Q: What does DFT-PBE give for GaZrCu₂ [Fm3̄m]?
A: The E_form is -0.30 eV/atom.

Q: What does r2SCAN+rVV10 give for a (0001)-oriented AlGaPS surface [P3̄m1]?
A: The ionisation energy IE at the slab's level of DFT is 4.84 eV and the EA (slab functional) is 3.47 eV.